crystal & case & theory & remark & result \\
\hline
pristine p(2×2)-reconstructed Ge(100) with buckled dimers & O atom (bonded to H and C, and to Ge of the surface) of intact adsorbed iPrOH, 0.78 nm⁻² coverage & r2SCAN ΔSCF on r2SCAN+rVV10 geometries & - & binding energy Eb of the oxygen 1s level with respect to the vacuum level of the surface without adsorbates (calibrated to one measured line) 538.40 eV \\
amorphous Al2O3 with 7.2 OH per nm² & reaction O-H* + MoOF4 → O-MoOF3* + HF at a full inhibitor layer of (dimethylamino)trimethylsilane (bound by SiMe3(NMe2) + H* → SiC3H9* + C2H7N; 2.7 per nm²), less one molecule per cell,, 1.11 nm² cell, gas at 10 Pa & transition-state theory on r2SCAN+rVV10 & not checked against measurements; one patch of a glass that a learned potential made; the slab has a lower form; with estimated vibrations & log10 of the site-normalised net rate (s⁻¹) at 250 °C, parallel reactions not considered 4.2; log10 of the site-normalised net rate (s⁻¹) at 400 °C, parallel reactions not considered 4.1; log10 of the site-normalised net rate (s⁻¹) at 550 °C, parallel reactions not considered 3.9 \\
unsupported (110) nanosheet comprising 6 cationic layers of t-HfO₂ (P42/nmc) & 1 O removed from each face of the 26 Å² slab cell with 2 Cl added for each one, indexed using cell edges of 3.6, 3.6 and 5.2 Å & LDA on r2SCAN+rVV10 geometries & not checked against measurements; the film left that phase as it relaxed, and what it became depends on the search & slab excess energy over the bulk crystal and isolated HCl and H₂O at 0 K, divided by the combined area of both faces 0.766 J/m^2; relative energy ΔE with the bulk m-phase (P21/c) and isolated HCl and H₂O at 0 K as reference states 321.7 meV per cation; absolute vacuum-level difference between the two surfaces 0.00 eV \\
bare Si(100), with buckled dimers (p(2×2)) & O atom (bonded to C and Ti; one of 2 alike) of intact adsorbed Ti(OMe)4, coverage 0.85 per nm² & r2SCAN ΔSCF on r2SCAN+rVV10 geometries & its lab check passed, but had no case like this; less sure, as electrons probably drifted into a level that the hole pulls down & binding energy Eb of the oxygen 1s level with respect to the vacuum level of the surface without adsorbates (calibrated to one measured line) 536.76 eV \\